CHCCHCCCH* + O* → CHCCCHCC* + OH* on Ru(10-11); rev-vdW-DF2 (remark: this method missed its lab check); ΔE‡ from the separately adsorbed reactants 1.61 eV